Simulation summary

| compound | case | method | average distance between the defect B and its 3 neighbouring C atoms in a supercell of 96 lattice sites sampled at a single k-point [angstrom] | minimum F-Si bond distance at the defect in the 96-site cell with one k-point [angstrom] |
|---|---|---|---|---|
| 4H-carborundum | B–F complex (B_C–Fᵢ), 4H polytype, charge state +4, point group Cs | RPBE at r2SCAN's lattice | 1.759 | 1.741 |